Computed values

| Formula | Case | Functional | Remark | Result |
|---|---|---|---|---|
| 6-layer MoS<sub>2</sub> multilayer with the stacking sequence AbA CaC AbA CaC AbA BcB | sites lettered from the bottom, anions in capitals | LDA | not checked against measurements; the LDA lacks long-range dispersion | interlayer binding energy (per interface) 12.55 meV/Å² |
| bilayer of GaSe-type Ga2SSe (S-Ga-Ga-Se from the bottom) on PtSe2 sliding from AbC AccA to AbC BaaB stacking | sites lettered from the bottom, anions in capitals, strained to a common lattice | rev-vdW-DF2 | not checked against measurements; sensitive to the choice of valence shells | interlayer binding energy (in AbC BaaB stacking) 17.10 meV/Å²; sliding barrier (out of AbC BaaB stacking) 20.12 meV per unit cell; sliding barrier per area (out of AbC BaaB stacking) 1.695 meV/Å²; sliding barrier (out of AbC AccA stacking) 16.15 meV per unit cell; peak interlayer shear stress (out of AbC BaaB stacking) 386 MPa |